First-principles data

Compound, Space group, System, Method, Remark, Result
GaInFeO₄, Imma, "V_Ga[0], 28-atom cell", HSE06, -, density of states within about 0.4 eV of the Fermi energy 0.030 states/eV per atom; electron spin polarization in an energy window around EF -98.21 %; total magnetization of the cell 19 μB; highest spin moment of any atom 4.093 μB
(100) Au₆NiPd surface, I4/mmm, 8.1 Å film, r2SCAN, -, work function φ 5.1 eV
TaV5N10, Cm, -, r2SCAN, doubtful: the cell and its end members may not have kept one structure, enthalpy of mixing ΔH_mix from the Cmcm end members Ta₃N₅ and V₃N₅ 28.18 meV/atom
CoTeI, Pmmn, -, LDA, -, heat of formation -0.3 eV atom⁻¹
Al₅GaSb₆, R3, -, DD-r²SCANH, -, calculated largest spacing between adjacent energy levels near the Fermi level 1.511 eV; calculated HOMO-LUMO gap 1.511 eV
YAg2In, -, "(110) film, about 10 Å thick, with Au for the outermost Ag", SCAN+rVV10, -, work function φ 3.8 eV
IrBaAs₂, -, "(001)-oriented slab, about 11 Å thick (on the ordered crystal's own axes)", SG4, -, density of states within about 0.2 eV of the Fermi energy 0.564 states/eV per atom
ordered In₀.₅Ga₀.₅Se, P3m1, "isolated sheet, 3 layers", rev-vdW-DF2, doubtful, ionization potential 5.5 eV
ordered Ta₀.₀₆₂₅Nb₀.₉₃₇₅, Cmmm, "V_Nb[0] (site 5 of 7), 32-atom cell, Nb-rich", HSE06, doubtful: it includes the strain energy of another functional's geometry, E_f 3.2 eV
wurtzite-stannite HgCu₂SiS₄, -, "Zr_Hg, 1 in 4", HSE06, -, ΔE_sub -1.3 eV
Cu₂Co₂AlTa, Imm2, -, HSE06, doubtful: it includes the strain energy of another functional's geometry, heat of formation 0.2 eV atom⁻¹
Mo₃TiSe₂Te₆, P3m1, "V_Mo[0] (site 3 of 3), 36-atom cell", r²SCAN+rVV10, -, average nearest-neighbor outward relaxation at the defect site -0.068 Å; maximum host-atom displacement Δr_max 0.084 Å
Y₂I₃, C2/m, "La_Y (9-fold site), 1 in 12", vdW-DF, doubtful: it includes the strain energy of another functional's geometry, ΔE_sub 0.0 eV
(110) Zr₂HfCN₂ surface, I4/mmm, 9.1 Å film, HSE06, -, calculated band gap 0.0 eV
VTi₂Hf₂Se₁₀, C2/m, "isolated sheet, 1 layer", r²SCAN+D3(BJ)-ATM, -, density of states within about 0.2 eV of the Fermi energy 0.253 states/eV per atom; electron spin polarization in an energy window around EF 62.54 %; highest spin moment of any atom 1.448 μB
ordered In₀.₆₂₅Al₀.₃₇₅Sb, Pm, "V_Sb[0] (site 5 of 8), 32-atom cell, from the pure elements", PBEsol, -, E_f 2.1 eV